First-principles data

According to collision-limit rate theory on CCSD(T)//ωB97X-D3(BJ), the gas-phase protolysis ZrHCl3 + H2 → ZrH2Cl2 + HCl (remark: the same calculation in ωB97M-V missed its lab check on rates; no saddle was found, and the real rate may be far lower) has a log10 of an upper bound on the rate constant in cm³ molecule⁻¹ s⁻¹ (100 °C, high-pressure limit) of -36.4, a log10 of an upper bound on the rate constant in cm³ molecule⁻¹ s⁻¹ (200 °C, high-pressure limit) of -30.3, a log10 of an upper bound on the rate constant in cm³ molecule⁻¹ s⁻¹ (300 °C, high-pressure limit) of -26.3 and a log10 of an upper bound on the rate constant in cm³ molecule⁻¹ s⁻¹ (400 °C, high-pressure limit) of -23.5.
At the collision-limit rate theory on r2SCAN-D4//ωB97X-D3(BJ) level, the gas-phase formation of ScHCl₂ and GeH₃Cl from ScCl₃ and GeH₄ via ligand exchange (remark: not checked against measurements; no saddle was found, and the real rate may be far lower) shows a log10 of an upper bound on the rate constant in cm³ molecule⁻¹ s⁻¹ (100 °C, high-pressure limit) of -31.1, a log10 of an upper bound on the rate constant in cm³ molecule⁻¹ s⁻¹ (200 °C, high-pressure limit) of -26.1, a log10 of an upper bound on the rate constant in cm³ molecule⁻¹ s⁻¹ (300 °C, high-pressure limit) of -22.9 and a log10 of an upper bound on the rate constant in cm³ molecule⁻¹ s⁻¹ (400 °C, high-pressure limit) of -20.6.
At the collision-limit rate theory on PBE0-D3(BJ)//ωB97X-D3(BJ) level, the gas-phase protolysis Rh(hfac)(CO)2 + (CH3)3CNH2 → Rh((CH3)3CNH)(CO)2 + Hhfac (Hhfac: hexafluoroacetylacetone (enol), hfac: hexafluoroacetylacetonate) (remark: the same calculation in ωB97M-V missed its lab check on rates; no saddle was found, and the real rate may be far lower) shows a log10 of an upper bound on the rate constant in cm³ molecule⁻¹ s⁻¹ (100 °C, high-pressure limit) of -28.2, a log10 of an upper bound on the rate constant in cm³ molecule⁻¹ s⁻¹ (200 °C, high-pressure limit) of -24.0, a log10 of an upper bound on the rate constant in cm³ molecule⁻¹ s⁻¹ (300 °C, high-pressure limit) of -21.2 and a log10 of an upper bound on the rate constant in cm³ molecule⁻¹ s⁻¹ (400 °C, high-pressure limit) of -19.3.
According to collision-limit rate theory on PW6B95-D3(BJ)//ωB97X-D3(BJ), the gas-phase formation of ZrH₃F and AlH₂F from ZrH₂F₂ and AlH₃ via ligand exchange (remark: not checked against measurements; no saddle was found, and the real rate may be far lower; the pair may be trapped as a complex) has a log10 of an upper bound on the rate constant in cm³ molecule⁻¹ s⁻¹ (100 °C, high-pressure limit) of -16.5, a log10 of an upper bound on the rate constant in cm³ molecule⁻¹ s⁻¹ (200 °C, high-pressure limit) of -14.9, a log10 of an upper bound on the rate constant in cm³ molecule⁻¹ s⁻¹ (300 °C, high-pressure limit) of -13.8 and a log10 of an upper bound on the rate constant in cm³ molecule⁻¹ s⁻¹ (400 °C, high-pressure limit) of -13.1.
At the collision-limit rate theory on CCSD(T)//ωB97X-D3(BJ) level, the gas-phase formation of Ti(C₂H₅)₂F₂ and Zn(C₂H₅)F from Ti(C₂H₅)F₃ and Zn(C₂H₅)₂ via ligand exchange (remark: not checked against measurements; no saddle was found, and the real rate may be far lower) shows a log10 of an upper bound on the rate constant in cm³ molecule⁻¹ s⁻¹ (100 °C, high-pressure limit) of -22.8, a log10 of an upper bound on the rate constant in cm³ molecule⁻¹ s⁻¹ (200 °C, high-pressure limit) of -19.9, a log10 of an upper bound on the rate constant in cm³ molecule⁻¹ s⁻¹ (300 °C, high-pressure limit) of -18.1 and a log10 of an upper bound on the rate constant in cm³ molecule⁻¹ s⁻¹ (400 °C, high-pressure limit) of -16.8.
According to collision-limit rate theory on ωB97M-V//ωB97X-D3(BJ), the gas-phase protolysis CuI + (CH3)2NNH2 → Cu(CH3N(CH3)NH) + HI (remark: this method missed its lab check on rates; no saddle was found, and the real rate may be far lower; the pair may be trapped as a complex) has a log10 of an upper bound on the rate constant in cm³ molecule⁻¹ s⁻¹ (100 °C, high-pressure limit) of -33.1, a log10 of an upper bound on the rate constant in cm³ molecule⁻¹ s⁻¹ (200 °C, high-pressure limit) of -28.1, a log10 of an upper bound on the rate constant in cm³ molecule⁻¹ s⁻¹ (300 °C, high-pressure limit) of -24.9 and a log10 of an upper bound on the rate constant in cm³ molecule⁻¹ s⁻¹ (400 °C, high-pressure limit) of -22.7.
According to collision-limit rate theory on ωB97M-V//ωB97X-D3(BJ), the gas-phase oxidative addition CoCp(CO) + HBr → CoHCpBr(CO) (remark: this method missed its lab check on rates; no saddle was found, and the real rate may be far lower; a species has a lower, rearranged form; needs a change of spin, so may be far slower; another path, which needs no crossing of spins, may set the rate; may be far slower at low pressure) has a log10 of an upper bound on the rate constant in cm³ molecule⁻¹ s⁻¹ (100 °C, singlet path, high-pressure limit) of -9.5, a log10 of an upper bound on the rate constant in cm³ molecule⁻¹ s⁻¹ (200 °C, singlet path, high-pressure limit) of -9.5, a log10 of an upper bound on the rate constant in cm³ molecule⁻¹ s⁻¹ (300 °C, singlet path, high-pressure limit) of -9.4 and a log10 of an upper bound on the rate constant in cm³ molecule⁻¹ s⁻¹ (400 °C, singlet path, high-pressure limit) of -9.5.
According to collision-limit rate theory on ωB97M-V//ωB97X-D3(BJ), the reaction of MoH(O)₂Br with H₂ to form MoH₂(O)₂ and HBr in the gas phase (remark: this method missed its lab check on rates; no saddle was found, and the real rate may be far lower) has a log10 of an upper bound on the rate constant in cm³ molecule⁻¹ s⁻¹ (100 °C, high-pressure limit) of -27.7, a log10 of an upper bound on the rate constant in cm³ molecule⁻¹ s⁻¹ (200 °C, high-pressure limit) of -23.7, a log10 of an upper bound on the rate constant in cm³ molecule⁻¹ s⁻¹ (300 °C, high-pressure limit) of -21.0 and a log10 of an upper bound on the rate constant in cm³ molecule⁻¹ s⁻¹ (400 °C, high-pressure limit) of -19.2.
At the collision-limit rate theory on PW6B95-D3(BJ)//ωB97X-D3(BJ) level, the reaction of HfH₃F with H₂ to form HfH₄ and HF in the gas phase (remark: the same calculation in ωB97M-V missed its lab check on rates; no saddle was found, and the real rate may be far lower) shows a log10 of an upper bound on the rate constant in cm³ molecule⁻¹ s⁻¹ (100 °C, high-pressure limit) of -42.9, a log10 of an upper bound on the rate constant in cm³ molecule⁻¹ s⁻¹ (200 °C, high-pressure limit) of -35.7, a log10 of an upper bound on the rate constant in cm³ molecule⁻¹ s⁻¹ (300 °C, high-pressure limit) of -31.0 and a log10 of an upper bound on the rate constant in cm³ molecule⁻¹ s⁻¹ (400 °C, high-pressure limit) of -27.7.
At the collision-limit rate theory on CCSD(T)//ωB97X-D3(BJ) level, the reaction of Al(CH₃O)₂F with CH₃OH to form Al(CH₃O)₃ and HF in the gas phase (remark: the same calculation in ωB97M-V missed its lab check on rates; no saddle was found, and the real rate may be far lower) shows a log10 of an upper bound on the rate constant in cm³ molecule⁻¹ s⁻¹ (100 °C, high-pressure limit) of -17.4, a log10 of an upper bound on the rate constant in cm³ molecule⁻¹ s⁻¹ (200 °C, high-pressure limit) of -16.0, a log10 of an upper bound on the rate constant in cm³ molecule⁻¹ s⁻¹ (300 °C, high-pressure limit) of -15.1 and a log10 of an upper bound on the rate constant in cm³ molecule⁻¹ s⁻¹ (400 °C, high-pressure limit) of -14.5.
At the collision-limit rate theory on PW6B95-D3(BJ)//ωB97X-D3(BJ) level, the gas-phase ligand exchange YCl3 + AlI3 → YCl2I + AlClI2 (remark: not checked against measurements; no saddle was found, and the real rate may be far lower; the pair may be trapped as a complex) shows a log10 of an upper bound on the rate constant in cm³ molecule⁻¹ s⁻¹ (100 °C, high-pressure limit) of -9.8, a log10 of an upper bound on the rate constant in cm³ molecule⁻¹ s⁻¹ (200 °C, high-pressure limit) of -9.7, a log10 of an upper bound on the rate constant in cm³ molecule⁻¹ s⁻¹ (300 °C, high-pressure limit) of -9.7 and a log10 of an upper bound on the rate constant in cm³ molecule⁻¹ s⁻¹ (400 °C, high-pressure limit) of -9.6.
According to collision theory for hard spheres 5 Å across, the gas-phase ligand exchange Zr(N(CH3)2)4 + AlCl3 → Zr(N(CH3)2)3Cl + Al(N(CH3)2)Cl2 (remark: not checked against measurements; no saddle was found, and the real rate may be far lower; the pair may be trapped as a complex) has a log10 of an upper bound on the rate constant in cm³ molecule⁻¹ s⁻¹ (100 °C, high-pressure limit) of -9.6, a log10 of an upper bound on the rate constant in cm³ molecule⁻¹ s⁻¹ (200 °C, high-pressure limit) of -9.6, a log10 of an upper bound on the rate constant in cm³ molecule⁻¹ s⁻¹ (300 °C, high-pressure limit) of -9.5 and a log10 of an upper bound on the rate constant in cm³ molecule⁻¹ s⁻¹ (400 °C, high-pressure limit) of -9.5.
At the collision-limit rate theory on r2SCAN-D4//ωB97X-D3(BJ) level, the reaction of Sc(NH₂)₂Br with NH₃ to form Sc(NH₂)₃ and HBr in the gas phase (remark: the same calculation in ωB97M-V missed its lab check on rates; no saddle was found, and the real rate may be far lower; the pair may be trapped as a complex) shows a log10 of an upper bound on the rate constant in cm³ molecule⁻¹ s⁻¹ (100 °C, high-pressure limit) of -27.8, a log10 of an upper bound on the rate constant in cm³ molecule⁻¹ s⁻¹ (200 °C, high-pressure limit) of -23.9, a log10 of an upper bound on the rate constant in cm³ molecule⁻¹ s⁻¹ (300 °C, high-pressure limit) of -21.3 and a log10 of an upper bound on the rate constant in cm³ molecule⁻¹ s⁻¹ (400 °C, high-pressure limit) of -19.5.
According to collision-limit rate theory on PW6B95-D3(BJ)//ωB97X-D3(BJ), the gas-phase ligand exchange Ta((CH3)3CN)(N(CH3)2)3 + AlH(CH3)2 → TaH((CH3)3CN)(N(CH3)2)2 + Al(N(CH3)2)(CH3)2 (remark: not checked against measurements; no saddle was found, and the real rate may be far lower; the pair may be trapped as a complex) has a log10 of an upper bound on the rate constant in cm³ molecule⁻¹ s⁻¹ (100 °C, high-pressure limit) of -9.5, a log10 of an upper bound on the rate constant in cm³ molecule⁻¹ s⁻¹ (200 °C, high-pressure limit) of -9.5, a log10 of an upper bound on the rate constant in cm³ molecule⁻¹ s⁻¹ (300 °C, high-pressure limit) of -9.5 and a log10 of an upper bound on the rate constant in cm³ molecule⁻¹ s⁻¹ (400 °C, high-pressure limit) of -9.4.
At the collision-limit rate theory on CCSD(T)//ωB97X-D3(BJ) level, the reaction of In(NH₂)Cl₂ with NH₃ to form In(NH₂)₂Cl and HCl in the gas phase (remark: the same calculation in ωB97M-V missed its lab check on rates; no saddle was found, and the real rate may be far lower) shows a log10 of an upper bound on the rate constant in cm³ molecule⁻¹ s⁻¹ (100 °C, high-pressure limit) of -22.6, a log10 of an upper bound on the rate constant in cm³ molecule⁻¹ s⁻¹ (200 °C, high-pressure limit) of -19.7, a log10 of an upper bound on the rate constant in cm³ molecule⁻¹ s⁻¹ (300 °C, high-pressure limit) of -17.8 and a log10 of an upper bound on the rate constant in cm³ molecule⁻¹ s⁻¹ (400 °C, high-pressure limit) of -16.4.
At the collision-limit rate theory on ωB97M-V//ωB97X-D3(BJ) level, the gas-phase formation of NbH₄F and AlH₂F from NbH₃F₂ and AlH₃ via ligand exchange (remark: not checked against measurements; no saddle was found, and the real rate may be far lower; the pair may be trapped as a complex) shows a log10 of an upper bound on the rate constant in cm³ molecule⁻¹ s⁻¹ (100 °C, high-pressure limit) of -13.9, a log10 of an upper bound on the rate constant in cm³ molecule⁻¹ s⁻¹ (200 °C, high-pressure limit) of -12.6, a log10 of an upper bound on the rate constant in cm³ molecule⁻¹ s⁻¹ (300 °C, high-pressure limit) of -11.8 and a log10 of an upper bound on the rate constant in cm³ molecule⁻¹ s⁻¹ (400 °C, high-pressure limit) of -11.2.
According to collision-limit rate theory on PW6B95-D3(BJ)//ωB97X-D3(BJ), the gas-phase formation of HfH₂Cl₂ and AlH₂Cl from HfHCl₃ and AlH₃ via ligand exchange (remark: not checked against measurements; no saddle was found, and the real rate may be far lower; the pair may be trapped as a complex) has a log10 of an upper bound on the rate constant in cm³ molecule⁻¹ s⁻¹ (100 °C, high-pressure limit) of -15.3, a log10 of an upper bound on the rate constant in cm³ molecule⁻¹ s⁻¹ (200 °C, high-pressure limit) of -13.8, a log10 of an upper bound on the rate constant in cm³ molecule⁻¹ s⁻¹ (300 °C, high-pressure limit) of -12.8 and a log10 of an upper bound on the rate constant in cm³ molecule⁻¹ s⁻¹ (400 °C, high-pressure limit) of -12.0.
At the collision-limit rate theory on CCSD(T)//ωB97X-D3(BJ) level, the gas-phase formation of MoH₂Cl₂ and BH₂Cl from MoHCl₃ and BH₃ via ligand exchange (remark: not checked against measurements; no saddle was found, and the real rate may be far lower) shows a log10 of an upper bound on the rate constant in cm³ molecule⁻¹ s⁻¹ (100 °C, high-pressure limit) of -15.1, a log10 of an upper bound on the rate constant in cm³ molecule⁻¹ s⁻¹ (200 °C, high-pressure limit) of -13.5, a log10 of an upper bound on the rate constant in cm³ molecule⁻¹ s⁻¹ (300 °C, high-pressure limit) of -12.6 and a log10 of an upper bound on the rate constant in cm³ molecule⁻¹ s⁻¹ (400 °C, high-pressure limit) of -11.8.
At the collision theory for hard spheres 5 Å across level, the gas-phase formation of W(C₂H₅)Cl₄ and Al(C₂H₅)₂Cl from WCl₅ and Al(C₂H₅)₃ via ligand exchange (remark: not checked against measurements; no saddle was found, and the real rate may be far lower) shows a log10 of an upper bound on the rate constant in cm³ molecule⁻¹ s⁻¹ (100 °C, high-pressure limit) of -9.6, a log10 of an upper bound on the rate constant in cm³ molecule⁻¹ s⁻¹ (200 °C, high-pressure limit) of -9.6, a log10 of an upper bound on the rate constant in cm³ molecule⁻¹ s⁻¹ (300 °C, high-pressure limit) of -9.5 and a log10 of an upper bound on the rate constant in cm³ molecule⁻¹ s⁻¹ (400 °C, high-pressure limit) of -9.5.
According to collision-limit rate theory on r2SCAN-D4//ωB97X-D3(BJ), the gas-phase formation of TaH₂(CH₃)₃ and AlH₂Cl from TaH(CH₃)₃Cl and AlH₃ via ligand exchange (remark: not checked against measurements; no saddle was found, and the real rate may be far lower; the pair may be trapped as a complex) has a log10 of an upper bound on the rate constant in cm³ molecule⁻¹ s⁻¹ (100 °C, high-pressure limit) of -10.2, a log10 of an upper bound on the rate constant in cm³ molecule⁻¹ s⁻¹ (200 °C, high-pressure limit) of -9.8, a log10 of an upper bound on the rate constant in cm³ molecule⁻¹ s⁻¹ (300 °C, high-pressure limit) of -9.6 and a log10 of an upper bound on the rate constant in cm³ molecule⁻¹ s⁻¹ (400 °C, high-pressure limit) of -9.5.
At the collision-limit rate theory on ωB97M-V//ωB97X-D3(BJ) level, the reaction of In(OH)₂Cl with H₂O to form In(OH)₃ and HCl in the gas phase (remark: this method missed its lab check on rates; no saddle was found, and the real rate may be far lower) shows a log10 of an upper bound on the rate constant in cm³ molecule⁻¹ s⁻¹ (100 °C, high-pressure limit) of -21.5, a log10 of an upper bound on the rate constant in cm³ molecule⁻¹ s⁻¹ (200 °C, high-pressure limit) of -18.9, a log10 of an upper bound on the rate constant in cm³ molecule⁻¹ s⁻¹ (300 °C, high-pressure limit) of -17.3 and a log10 of an upper bound on the rate constant in cm³ molecule⁻¹ s⁻¹ (400 °C, high-pressure limit) of -16.1.